{"compound": "ferroelectric orthorhombic hafnium oxide", "system": "La at the Hf position, charge 0, spin 1/2, about C1 symmetry, nucleus: Hf with 7 O at 2.02 to 2.25 Å, 2.1 Å from the atom with the most spin, mean of 2 alike", "method": "r²SCAN on HSE06 geometries", "remark": "a lower, rearranged state exists; the electron may be partly the host's own", "Voronoi atomic spin population ρ [electrons]": -0.010}
{"compound": "hexagonal lanthanum oxide", "space_group": "P-3m1, trigonal", "system": "Al–N defect pair (Al_La–N_O), charge 0, spin 1/2, on the O site with 6 La at a mean 2.73 Å, about Cs symmetry, nucleus: La with 6 O at 2.38 to 2.75 Å and 1 N at 2.70 Å, 2.7 Å from the atom with the most spin, mean of 2 alike", "method": "DD-PBE0 on HSE06 geometries", "remark": "this charge is never the stable one", "Voronoi atomic spin population ρ [electrons]": -0.002}